[GGA-PBEsol] tetragonal tin germanide (SnGe₂) in I4₁/amd, (001)-oriented surface, slab thickness 13.5 Å, H-passivated: E_surf with the bulk solid and H₂ molecules as reference states = 0.467 J/m2